Calculated properties

According to a mean-field microkinetic model on rev-vdW-DF2 (worse than guessing on published processes), thermal atomic layer deposition of molybdenum on Mo(111) from alternating pulses of MoO2(acac)2 and O2 (doses: 10 Pa for 2 s then 100 Pa for 10 s, with 5 s purges, acac: acetylacetonate) (remark: this model missed its lab check; the precursor already loosens a ligand as it lands; the model has no sink for the precursor's carbon, so any that stays limits growth; saturation is unsure, as dense layers rebuild the surface; no growth of Mo, with solid C favoured; that may be false, as this functional puts deposition too far uphill) has a net Mo growth per cycle (200 °C) of 0.00 atoms/nm², a net Mo growth per cycle (300 °C) of 0.00 atoms/nm² and a net Mo growth per cycle (400 °C) of -0.0063 atoms/nm².